film of cubic AlAs(111)A on α-GaGeTe(0001) by r2SCAN+rVV10 -> ideal work of separation (W_sep) 0.403 J/m2, shortest nearest-neighbour distance across the interface 3.06 angstrom, potential step due to the interface dipole 0.754 eV
film of orthorhombic BaCeO3(001) on zinc-blende AlSb(110) by r2SCAN+rVV10 -> ideal work of separation (W_sep) 1.77 J/m2, shortest nearest-neighbour distance across the interface 1.76 angstrom, potential step due to the interface dipole -1.80 eV
film of cubic NaCl(100) on tetragonal TmOI(001) by r2SCAN+rVV10 -> ideal work of separation (W_sep) 0.251 J/m2, shortest nearest-neighbour distance across the interface 3.40 angstrom, potential step due to the interface dipole 0.153 eV
film of orthorhombic Co2Si(001) on B20 PdGa(100) by r2SCAN+rVV10 -> ideal work of separation (W_sep) 3.03 J/m2, shortest nearest-neighbour distance across the interface 2.26 angstrom, Φ(Co2Si) − Φ(PdGa) 0.233 eV
film of tetragonal InGaAs2(001) [zincblende (100)] on orthorhombic PbZrO3(001) by r2SCAN+rVV10 -> ideal work of separation (W_sep) 1.21 J/m2, shortest nearest-neighbour distance across the interface 1.88 angstrom, potential step due to the interface dipole 1.01 eV
film of trigonal TiTe2(0001) on cubic MgAu(110) by r2SCAN+rVV10 -> ideal work of separation (W_sep) 0.811 J/m2, shortest nearest-neighbour distance across the interface 2.85 angstrom, Φ(TiTe2) − Φ(MgAu) 0.755 eV
I41/amd Sn(110) on P-3m1 MgI2(0001) by r2SCAN+rVV10 (remark: this method failed a lab check: work of separation) -> ideal work of separation (W_sep) 0.208 J/m2
film of cubic CdTe(110) on cubic FeSi(110) by r2SCAN+rVV10 -> ideal work of separation (W_sep) 1.54 J/m2, shortest nearest-neighbour distance across the interface 2.61 angstrom, potential step due to the interface dipole -1.21 eV
Fm-3m NaCl(100) on Cmcm InVO4(011) by r2SCAN+rVV10 -> ideal work of separation (W_sep) 0.534 J/m2, shortest nearest-neighbour distance across the interface 2.22 angstrom, potential step due to the interface dipole -1.37 eV
film of fcc Cu(100) on tetragonal BaTiO3(100) by r2SCAN+rVV10 (remark: this method failed a lab check: work of separation) -> ideal work of separation (W_sep) 1.40 J/m2
film of rock-salt LiF(100) on rhombohedral RbTmS2(0001) by r2SCAN+rVV10 -> ideal work of separation (W_sep) 0.142 J/m2, shortest nearest-neighbour distance across the interface 3.00 angstrom, potential step due to the interface dipole 0.108 eV
P42/mnm SnO2(110) on Pbam Ca2SnO4(101) by r2SCAN+rVV10 -> ideal work of separation (W_sep) 1.30 J/m2, shortest nearest-neighbour distance across the interface 1.99 angstrom, potential step due to the interface dipole 1.23 eV
film of rutile RuO2(100) on cubic CeO2(110) by r2SCAN+rVV10 (remark: this method failed a lab check: work of separation) -> ideal work of separation (W_sep) 0.983 J/m2
Fm-3m BaO(100) on Pnma Sb2Se3(100) by r2SCAN+rVV10 -> ideal work of separation (W_sep) 0.313 J/m2, shortest nearest-neighbour distance across the interface 3.32 angstrom, potential step due to the interface dipole -0.807 eV
film of SiC(110) (F-43m) on orthorhombic BaCeO3(001) by r2SCAN+rVV10 -> ideal work of separation (W_sep) 2.18 J/m2, shortest nearest-neighbour distance across the interface 1.67 angstrom, potential step due to the interface dipole 2.44 eV
film of hexagonal Co(0001) on β-PbF2(111) by r2SCAN+rVV10 (remark: this method failed a lab check: work of separation) -> ideal work of separation (W_sep) 0.894 J/m2
film of cubic CsBr(110) on SiC(110) (F-43m) by r2SCAN+rVV10 -> ideal work of separation (W_sep) 0.654 J/m2, shortest nearest-neighbour distance across the interface 2.56 angstrom, potential step due to the interface dipole -2.74 eV
film of fcc Ag(111) on cubic ZnSe(111)A, fit 3 by r2SCAN+rVV10 (remark: this method failed a lab check: work of separation) -> ideal work of separation (W_sep) 0.869 J/m2
film of rhombohedral CrGeTe3(0001) on rhombohedral Ge4As2Te7(0001) by r2SCAN+rVV10 -> ideal work of separation (W_sep) 0.327 J/m2, shortest nearest-neighbour distance across the interface 3.89 angstrom, potential step due to the interface dipole 0.311 eV
film of fcc Al(100) on cubic KBr(100) by r2SCAN+rVV10 (remark: this method failed a lab check: work of separation) -> ideal work of separation (W_sep) 0.227 J/m2
film of tetragonal Sr2Nb5O9(001) on monoclinic Ni3Sn4(001) by r2SCAN+rVV10 -> ideal work of separation (W_sep) 1.20 J/m2, shortest nearest-neighbour distance across the interface 3.41 angstrom, Φ(Sr2Nb5O9) − Φ(Ni3Sn4) -2.57 eV
film of trigonal MgBr2(0001) on PuBr3-type DyCl3(021) by r2SCAN+rVV10 -> ideal work of separation (W_sep) 0.113 J/m2, shortest nearest-neighbour distance across the interface 3.62 angstrom, potential step due to the interface dipole 0.0137 eV
Fm-3m SrO(100) on R-3m Sr3V2O8(01-12) by r2SCAN+rVV10 -> ideal work of separation (W_sep) 0.706 J/m2, shortest nearest-neighbour distance across the interface 2.43 angstrom, potential step due to the interface dipole -0.376 eV
film of tetragonal LaOCl(001) on orthorhombic CsPbBr3(010) by r2SCAN+rVV10 -> ideal work of separation (W_sep) 0.359 J/m2, shortest nearest-neighbour distance across the interface 2.90 angstrom, potential step due to the interface dipole 0.113 eV
film of cubic Ir(111) on cubic VH2(110), fit 3 by r2SCAN+rVV10 -> ideal work of separation (W_sep) 4.00 J/m2, shortest nearest-neighbour distance across the interface 1.95 angstrom, Φ(Ir) − Φ(VH2) 1.64 eV
film of orthorhombic Co2Si(001) on cubic CaSe(100) by r2SCAN+rVV10 (remark: this method failed a lab check: work of separation) -> ideal work of separation (W_sep) 0.950 J/m2
film of hexagonal WSe2(0001) on tetragonal LaOF(001) by r2SCAN+rVV10 -> ideal work of separation (W_sep) 0.280 J/m2, shortest nearest-neighbour distance across the interface 3.00 angstrom, potential step due to the interface dipole -0.734 eV
film of CsCl-type PrCd(110) on B2 TiRe(110) by r2SCAN+rVV10 -> ideal work of separation (W_sep) 3.05 J/m2, shortest nearest-neighbour distance across the interface 2.87 angstrom, Φ(PrCd) − Φ(TiRe) -1.17 eV
film of cubic SrF2(110) on tetragonal BaTiO3(110) by r2SCAN+rVV10 -> ideal work of separation (W_sep) 0.907 J/m2, shortest nearest-neighbour distance across the interface 2.40 angstrom, potential step due to the interface dipole -1.43 eV
P4/mmm TiAl(001) on Ia-3 In2O3(110) by r2SCAN+rVV10 (remark: this method failed a lab check: work of separation) -> ideal work of separation (W_sep) 4.63 J/m2
film of cubic SrTiO3(110) on rhombohedral SrCN2(01-12) by r2SCAN+rVV10 -> ideal work of separation (W_sep) 1.31 J/m2, shortest nearest-neighbour distance across the interface 2.21 angstrom, potential step due to the interface dipole 1.48 eV
film of cubic SrSe(100) on tetragonal Ba2HfS4(001) by r2SCAN+rVV10 -> ideal work of separation (W_sep) 0.418 J/m2, shortest nearest-neighbour distance across the interface 3.13 angstrom, potential step due to the interface dipole 0.156 eV